WC predicts that Ba3SrGa4Si4 in P-6m2 (remark: doubtful: it includes the strain energy of another functional's geometry) has an energy of mixing from SrGaSi and BaGaSi in the P-6m2 structure of 4.598 meV/atom. r2SCAN+rVV10 gives BaSr3Ga4Si4 in P-6m2 (remark: doubtful: it includes the strain energy of another functional's geometry) an energy of mixing from SrGaSi and BaGaSi in the P-6m2 structure of 7.877 meV/atom.